Calculated properties

According to DFT-LDA, OPb2Ti6 (No. 164) has a density of states N(E) averaged over approximately EF ± 0.4 eV of 1.092 states/eV per atom. At the DFT-LDA level, Ga4Ir3RuY2 (No. 115) shows a density of states N(E) averaged over approximately EF ± 0.4 eV of 0.509 states/eV per atom. According to DFT-LDA, the neutral V_Zr defect (next to 12 Cr and 4 Zr) in AlCr8Zr3 (No. 156) (36-atom cell) has a density of states N(E) averaged over approximately EF ± 0.4 eV of 1.150 states/eV per atom. According to DFT (r2SCAN), Sn5Sr3 (No. 63) has a density of states N(E) averaged over approximately EF ± 0.4 eV of 0.383 states/eV per atom.